First-principles data

According to r2SCAN with independent particles and HSE06's gap, Sr4Al6O12Te (I-43m) has a high-frequency dielectric constant ε_∞ in the independent-particle approximation of 2.96, an Abbe no. of 21.5, a spread in the absorption edge across light polarizations of 0.00 eV and an α(589 nm) of 0.00 per μm.